Simulation summary

With r2SCAN, we obtain for a vacancy–Si defect pair (VN–SiN) in beta-Si3N4 (on the N site with 3 Si neighbours at a mean 1.73 Å and the N site with 3 Si neighbours at a mean 1.74 Å, net spin 1 μB at charge +1 and 0 μB at charge 0, in a metastable form at charge 0) (remark: such values missed their lab check) an emission FWHM at 0 K for electron capture in charge state +1 of 0.58 eV. With HSE06, we obtain for W at an interstitial site (W_i) in hexagonal GaN (net spin 0 μB at charge +6 and 1 μB at charge +5, in a metastable form at charge +5) (remark: the same atoms are lower as another defect; an unsure charge correction; such values missed their lab check) an emission FWHM at 0 K for electron capture in charge state +6 of 0.38 eV. Calculations on Mo at an interstitial site (Mo_i) in 4H-SiC (net spin 3 μB at charge +3 and 2 μB at charge +2) with r2SCAN (remark: the spin is unsure; such values missed their lab check) yield an emission FWHM at 0 K for electron capture in charge state +3 of 0.35 eV. Calculations on an Y substitutional (YSi) in diamond cubic Si (net spin 0 μB at charge +1 and 1 μB at charge 0) with r2SCAN (remark: such values missed their lab check) yield an emission FWHM at 0 K for electron capture in charge state +1 of 0.03 eV. With r2SCAN, we obtain for Fe at the Hf position (FeHf) in baddeleyite-type HfO2 (net spin 5 μB at charge -1 and 4 μB at charge -2) (remark: the host also self-traps holes; such values missed their lab check) an emission FWHM at 0 K for hole capture in charge state -2 of 0.51 eV. Calculations on Ni at the Si position (NiSi) in zinc-blende Si0.5Ge0.5 (F-43m) (an ordered alloy, net spin 1 μB at charge -1 and 2 μB at charge -2) with DD-r2SCAN (remark: the spin is unsure; such values missed their lab check) yield an emission FWHM at 0 K for electron capture in charge state -1 of 0.09 eV. With r2SCAN, we obtain for interstitial Pt in α-quartz SiO2 (P3221) (net spin 1 μB at charge -1 and 0 μB at charge -2, in a metastable form at charge -2) (remark: one charge is never the lowest (negative U); such values missed their lab check) an emission FWHM at 0 K for hole capture in charge state -2 of 0.53 eV. Calculations on a vacancy of Al in α-Al2O3 (R-3c) (net spin 1 μB at charge -2 and 0 μB at charge -3) with DD-r2SCAN (remark: such values missed their lab check) yield an emission FWHM at 0 K for electron capture in charge state -2 of 0.83 eV and an emission FWHM at 0 K for hole capture in charge state -3 of 0.75 eV. With HISS, we obtain for S on O's site in monoclinic ZrO2 (P21/c) (on the O site with 3 Zr neighbours at a mean 2.09 Å, net spin 1 μB at charge +3 and 0 μB at charge +2, in a metastable form at charge +2) (remark: it has rearranged away from the named sites; one charge is never the lowest (negative U); such values missed their lab check) an emission FWHM at 0 K for electron capture in charge state +3 of 0.57 eV. With r2SCAN, we obtain for Cr on Ga's site in zinc-blende GaAs (F-43m) (net spin 2 μB at charge +1 and 3 μB at charge 0) (remark: may be a broken-symmetry spin state; such values missed their lab check) an emission FWHM at 0 K for electron capture in charge state +1 of 0.11 eV.